When Yb<sub>2</sub>O<sub>2</sub>(CN<sub>2</sub>) in P-3m1 is calculated with DFT-r2SCAN, the shear modulus of elasticity is 23.0 GPa, the E-modulus is 65.2 GPa, the ν is 0.42, the mass per unit volume is 7.50 g/cc, the bulk modulus (K) is 134 GPa and the universal elastic anisotropy (A<sub>U</sub>) is 17.

We ran r²SCAN+rVV10 shifted to the HSE06 gap on Rb<sub>4</sub>TlCl<sub>5</sub> in I4/m and found that its long-wavelength limit of the optical refractive index n<sub>∞</sub> is 1.66, its optical permittivity ε<sub>opt</sub> is 2.75, its real part of the complex refractive index at 589 nm is 1.69, its Δn(λ → ∞) is 0.010, its birefringence Δn at 589 nm is 0.014 and its V<sub>d</sub> is 31.

We ran r²SCAN+rVV10 on C9H4BrNS3 in C2/c and found that its N-site V<sub>zz</sub> is -7.31 ×10²¹ V/m², its EFG asymmetry parameter η at the N site is 0.56, its N quadrupolar coupling constant C<sub>Q</sub> (absolute value) is 3.61 MHz, its highest zero-field quadrupole resonance frequency of the N nuclei is 3.21 MHz, its Br-site V<sub>zz</sub> is 80.3 ×10²¹ V/m² and its EFG asymmetry parameter η at the Br site is 0.08.

When Sc<sub>2</sub>Ru<sub>2</sub>C<sub>3</sub> in C2/m is calculated with DFT-r2SCAN, the avg. Bader vol. (Sc) is 10.2 Å³, the avg. Bader vol. (Ru) is 16.6 Å³ and the avg. Bader vol. (C) is 11.4 Å³.

We ran DFT-r2SCAN on V<sub>2</sub>IrPd in P4/mmm and found that its n(V 3d) per atom summed over filled states is 3.8, its barycentre of the filled part of the V 3d band referenced to the Fermi energy is -1.86 eV, its n(Ir 5d) per atom summed over filled states is 7.9, its barycentre of the filled part of the Ir 5d band referenced to the Fermi energy is -3.67 eV, its n(Pd 4d) per atom summed over filled states is 9.2 and its barycentre of the filled part of the Pd 4d band referenced to the Fermi energy is -3.77 eV.

We ran r²SCAN+rVV10 on Rb<sub>6</sub>HBr<sub>3</sub>F<sub>2</sub> in C2/m and found that its mean atomic volume is 30.6 Å³ per atom.

When MnTi<sub>6</sub>S<sub>12</sub> in C2/m is calculated with DFT-r2SCAN, the mean atomic volume is 19.1 Å³ per atom.

When BaSrNiCu in R3m is calculated with r²SCAN+rVV10, the wavelength at the reflectance minimum is 670 nm and the reflectivity at the dip is 44 %.

We ran r²SCAN+rVV10 on NiIn<sub>2</sub>Se<sub>4</sub> in P1 and found that its hole mass along an axis tilted 21° from [01−1] is 0.19 m₀, its effective mass of holes at 11° to the a-axis is 0.93 m₀ and its hole mass along an axis tilted 17° from [011] is 4.4 m₀.

When ScZr2Rh9 in P4/mmm is calculated with DFT-r2SCAN, the ρλ along the worst axis is 8.63 ×10⁻¹⁶ Ω m².

When La<sub>2</sub>Mg<sub>15</sub>Ag<sub>2</sub> in R-3m is calculated with DFT-r2SCAN, the reflectivity (450 nm) is 65 %, the reflectivity (550 nm) is 66 %, the reflectivity (633 nm) is 71 % and the reflectivity (650 nm) is 72 %.

We ran DFT-r2SCAN on B2MnMo in Amm2 and found that its Mn quadrupolar coupling constant C<sub>Q</sub> (absolute value) is 13.0 MHz and its highest zero-field quadrupole resonance frequency of the Mn nuclei is 3.89 MHz.

When NaLi2CeSb2 in P-3m1 is calculated with DFT-r2SCAN, the spacing between the uppermost valence band and the next one of like spin is 0.00 eV.

When RuGa<sub>6</sub> in Cmcm is calculated with DFT-r2SCAN, the DOS at E<sub>F</sub> is 0.21 per eV per atom.

When Mg<sub>4</sub>NiCu<sub>3</sub> in P4/mmm is calculated with DFT-r2SCAN, the spectral width of the hyperbolic regime is 0.00 eV and the mean ε2 over 800–2500 nm (interband only, no Drude term) is 21.

We ran DFT-r2SCAN on TlNpGeO5 in C2/c and found that its spacing between the uppermost valence band and the next one of like spin is 0.00 eV.

We ran DFT-r2SCAN on Zr2TiNi2Pd2As4 in Pm and found that its ⟨q<sub>Bader</sub>⟩(Zr) is 1.68 e, its ⟨q<sub>Bader</sub>⟩(Ti) is 1.41 e, its ⟨q<sub>Bader</sub>⟩(Ni) is -0.12 e, its ⟨q<sub>Bader</sub>⟩(Pd) is -0.47 e and its ⟨q<sub>Bader</sub>⟩(As) is -0.89 e.

When LiAuF<sub>2</sub> in R-3m is calculated with DFT-HSE06, the theoretical VBM–CBM gap is 2.17 eV.

When NpSbSe4 in C2/m is calculated with r²SCAN+rVV10, the mean atomic volume is 28.8 Å³ per atom.

When EuI<sub>2</sub> in Pnma is calculated with r²SCAN+rVV10, the shear modulus of elasticity is 10.4 GPa, the E-modulus is 26.7 GPa, the ν is 0.28, the mass per unit volume is 5.53 g/cc, the bulk modulus (K) is 19.9 GPa and the universal elastic anisotropy (A<sub>U</sub>) is 0.48. In the lab, EuI2 (phase not stated) shows a density of 5.5 g/cm³ (298 K).

When Y<sub>2</sub>Mg<sub>3</sub>Au<sub>2</sub> in C2/m is calculated with DFT-r2SCAN, the shear modulus of elasticity is 31.1 GPa, the E-modulus is 80.8 GPa, the ν is 0.30, the mass per unit volume is 6.74 g/cc, the bulk modulus (K) is 67.3 GPa and the universal elastic anisotropy (A<sub>U</sub>) is 0.74.

We ran DFT-r2SCAN on Zr<sub>3</sub>Ru<sub>2</sub>Au in P4/mmm and found that its interband contribution to ε<sub>2</sub> at 3 eV is 14 and its interband contribution to ε<sub>2</sub> at 5 eV is 11.

When RbF<sub>2</sub> in I4/mmm is calculated with r²SCAN shifted to the HSE06 gap, the theoretical absorption onset energy minus bandgap is 0.02 eV, the direct optical absorption onset E<sub>onset</sub> at 10 μm⁻¹ is 4.88 eV, the 589 nm absorption coefficient due to k-conserving transitions is 0.00 per μm and the limiting efficiency of a 0.5-micrometre-thick solar cell based on the direct absorption spectrum is 0.0 %.

We ran DFT-r2SCAN on SrLa<sub>4</sub>Pt<sub>4</sub> in I4/m and found that its N_4d(E<sub>F</sub>) of Sr in states/(eV·Sr atom) is 0.48, its N_5d(E<sub>F</sub>) of La in states/(eV·La atom) is 0.75, its N_4f(E<sub>F</sub>) of La in states/(eV·La atom) is 0.097 and its N_5d(E<sub>F</sub>) of Pt in states/(eV·Pt atom) is 0.064.

We ran r²SCAN+rVV10 on RbAm<sub>2</sub>SbS<sub>8</sub> in Cm and found that its Sb quadrupolar coupling constant C<sub>Q</sub> (absolute value) is 235 MHz and its highest zero-field quadrupole resonance frequency of the Sb nuclei is 65.4 MHz.

We ran DFT-r2SCAN on Pt<sub>3</sub>Si in P4/mbm and found that its n(Pt 5d) per atom summed over filled states is 9.0, its barycentre of the filled part of the Pt 5d band referenced to the Fermi energy is -3.79 eV, its n(Si 3p) per atom summed over filled states is 2.6 and its barycentre of the filled part of the Si 3p band referenced to the Fermi energy is -5.77 eV.

When NbAl in Cmmm is calculated with DFT-r2SCAN, the unscreened Drude plasma energy is 5.64 eV, the minimum principal-axis bare plasma energy ħω_p,min is 4.97 eV, the position of the lowest plasmon resonance is 16.63 eV, the negative of the ratio of the real to the imaginary part of the permittivity at 633 nm is 0.24, the solar absorptance at zero transmittance is 38 % and the visible transmittance T<sub>vis</sub> at a film thickness of 10 nm is 28 %.

We ran r²SCAN+rVV10 on H in P6<sub>3</sub>/mmc and found that its effective mass of holes in the a–b plane is 11 m₀ and its c-axis hole mass m<sub>h</sub>,c is 2.4 m₀.

We ran DFT-r2SCAN on BiRhIrO<sub>6</sub> in P4<sub>2</sub>nm and found that its mean atomic volume is 11.9 Å³ per atom.

When YbMnGe in Pnma is calculated with DFT-r2SCAN (remark: metallic, and in good metals electrons carry most of the heat), the K/G is 1.39, the P-wave velocity V<sub>P</sub> is 3.95 km/s, the shear sound velocity is 2.40 km/s, the mean sound velocity v<sub>m</sub> is 2.65 km/s, the Debye temperature is 290 K and the minimum lattice thermal conductivity is 0.66 W/(m K).

We ran DFT-r2SCAN on VFeNiGa in F-43m and found that its maximum sphere-projected spin moment is 2.10 Bohr magnetons.

When Na2(H6TeO6)(SO4) in Cc is calculated with DFT-r2SCAN, the mean atomic volume is 10.6 Å³ per atom.